First-principles data

Within HSE06, the Ga$_3$RhY$_2$ (10-10) surface (No. 194) (film 4.7 angstroms in thickness) is found to have a calculated band-gap energy of 0.00 eV. The (10-10) surface of Rh2Pt7 (P-31m) (16.5 Å film) was studied in HSE06, where its calculated band-gap energy equals 0.00 eV. CuHfP2 (P4/nmm) was studied in optB88-vdW, where its calculated band-gap energy equals 0.00 eV. Cd2Si2SbPAs2 (C2) was studied in DD-RSH-CAM, where its calculated band-gap energy equals 1.14 eV. Within PBEsol+DMFT, cubic NbBaO$_3$ is found to have a calculated band-gap energy of 0.00 eV. Within rVV10, Pt$_4$Ni$_2$CoFe (No. 139) is found to have a calculated band-gap energy of 0.00 eV. Within HSE06, the (101) surface of Ba2La4As3N2 (I4/mmm) (14.3 Å film) is found to have a calculated band-gap energy of 0.00 eV. Within HSE06, the BiMgS$_2$Br (100) surface (No. 12) (film 12.6 angstroms in thickness) is found to have a calculated band-gap energy of 2.09 eV. Within PBEsol+D3, the Au$_2$SrSiSe$_4$ (100) surface (No. 23) (film 6.6 angstroms in thickness) is found to have a calculated band-gap energy of 2.54 eV. Within HSE06, GaPd$_2$La (No. 194) is found to have a calculated band-gap energy of 0.00 eV. Within PBEsol+DMFT, the Ti$_3$C (010) surface (No. 71) (film 12.5 angstroms in thickness) is found to have a calculated band-gap energy of 0.00 eV. the PdMgSrGe$_2$ (100) surface (No. 119) (film 8.6 angstroms in thickness) was studied in HSE06, where its calculated band-gap energy equals 0.00 eV. Ca$_2$Cs$_2$H$_2$Cl$_3$F (No. 69) was studied in HISS, where its calculated band-gap energy equals 5.15 eV. AlCu$_2$ (No. 164) was studied in HSE06, where its calculated band-gap energy equals 0.00 eV. Within mTASK, a (111) film of La6In2N (about 12 Å thick (on the ordered crystal's own axes), with Ga for the outermost In) is found to have a calculated band-gap energy of 0.00 eV. Within HSE06, the (010) surface of Ga3NAsSb (Imm2) (5.9 Å film) is found to have a calculated band-gap energy of 0.00 eV. Within HSE06, the (010) surface of TiNb2Mo3 (Amm2) (4.6 Å film) is found to have a calculated band-gap energy of 0.00 eV. Within HSE06, a (010) slab of Ni$_2$ZrMg (thickness ≈ 10 Å, indices referred to the ordered cell) is found to have a calculated band-gap energy of 0.00 eV. the BiNbZr$_2$ (110) surface (No. 123) (film 15.5 angstroms in thickness) was studied in HSE06, where its calculated band-gap energy equals 0.00 eV. Within HSE06, the In$_3$Pd$_2$Mg$_2$ (100) surface (No. 12) (film 9.1 angstroms in thickness) is found to have a calculated band-gap energy of 0.00 eV. Within HISS, the ordered Mg$_{0.2}$Cd$_{0.8}$O (110) surface (No. 139) (film 6.9 angstroms in thickness) is found to have a calculated band-gap energy of 2.07 eV. Within HSE06, the Al$_2$Ni$_2$PtCo (110) surface (No. 99) (film 4.0 angstroms in thickness) is found to have a calculated band-gap energy of 0.00 eV. Within vdW-DF2, the (10-10) surface of Ti2TaRu6Al3 (P-3m1) (7.4 Å film) is found to have a calculated band-gap energy of 0.00 eV. Within HSE06, the SnGa$_2$In (100) surface (No. 129) (film 9.8 angstroms in thickness) is found to have a calculated band-gap energy of 0.00 eV.